compound	space group	case	theory	remark	result
La2Pd4Ga3Si	P-4m2, No. 115	-	HISS	doubtful	density of electronic states g(E) within roughly 0.2 eV on either side of the Fermi level 0.395 states/eV per atom
Mn2Fe5Co	P4mm, No. 99	-	MGGAC	-	density of electronic states g(E) within roughly 0.2 eV on either side of the Fermi level 0.717 states/eV per atom; near-EF spin polarization 5.91 %; largest atomic spin magnetic moment 2.951 Bohr magnetons
Rh5Ge	C2/m, No. 12	-	r2SCAN meta-GGA	-	density of electronic states g(E) within roughly 0.2 eV on either side of the Fermi level 1.101 states/eV per atom
T′-lanthanum cuprate	I4/mmm, No. 139	-	HSE06 hybrid DFT	-	density of electronic states g(E) within roughly 0.2 eV on either side of the Fermi level 0.085 states/eV per atom
TaCoNiAl5	Pmm2, No. 25	-	r2SCAN meta-GGA	-	density of electronic states g(E) within roughly 0.2 eV on either side of the Fermi level 0.440 states/eV per atom; arithmetic mean of the Voigt and Reuss shear moduli 87.02 GPa; aggregate Young's modulus Y (VRH) 219.1 GPa; Poisson's ratio (Voigt–Reuss–Hill average) 0.259; polycrystalline longitudinal sound velocity 6.404 km/s; isotropic aggregate VS 3.654 km/s
SnSeTe	Immm	at 4.5 GPa	r2SCAN+D3(BJ)	-	density of electronic states g(E) within roughly 0.2 eV on either side of the Fermi level 0.147 states/eV per atom
Ni3AgIn5	I-4m2	on the lattice of Au3AgIn5	DFT-LDA	-	density of electronic states g(E) within roughly 0.2 eV on either side of the Fermi level 0.602 states/eV per atom
V4AuAlSi2	P-6m2, No. 187	-	r2SCAN meta-GGA	-	density of electronic states g(E) within roughly 0.2 eV on either side of the Fermi level 0.706 states/eV per atom; arithmetic mean of the Voigt and Reuss shear moduli 34.21 GPa; aggregate Young's modulus Y (VRH) 94.64 GPa; elastic constant C11 146.2 GPa; elastic constant C12 124.2 GPa; elastic constant C13 118.6 GPa